DFT results

ZnO (F-43m, no. 216) was studied in r2SCANh, where its calculated smallest valence-to-conduction band separation at the same k-point equals 2.03 eV, its calculated density equals 5.76 g/cm³ and its E_compound − E_competing phases equals 10 meV per atom. As measured, ZnO (F-43m) has a band gap of 3.27 eV (zinc blende). As measured, ZnO (wurtzite, P63mc) has a density of 5.675 g/cm³ (298 K, X-ray).

half-Heusler LiCdAs was studied in r2SCANh, where its calculated smallest valence-to-conduction band separation at the same k-point equals 0.88 eV and its calculated density equals 5.24 g/cm³.